DFT results

[r²SCAN] Ba3Ti2S7 (I4/mmm): pressure derivative of the band gap = -21.3 meV/GPa, calculated volume deformation potential of the band gap aV = 1.41 eV, calculated direct-gap volume deformation potential aV = 1.42 eV, incompressibility K = 65.9 GPa
[r²SCAN] GaAlS₃ (gallium aluminum sulfide) (Cc): single-crystal elastic constant C44 = 27.5 GPa, single-crystal elastic constant C55 = 26.8 GPa, single-crystal elastic constant C66 = 23.2 GPa, single-crystal elastic constant C15 = -4.9 GPa, single-crystal elastic constant C25 = -0.9 GPa, single-crystal elastic constant C35 = -7.4 GPa